Simulation summary

Formula & Space group & Case & Functional & Average nearest-neighbor distance [angstrom] & Film thickness (nucleus to nucleus) [angstrom] & Separation of the closest pair of atoms [angstrom] \\
\hline
CoPt2Ni & Pmmm & (110) surface, 8.7 Å film & PBE & 2.589 & 6.540 & 2.535 \\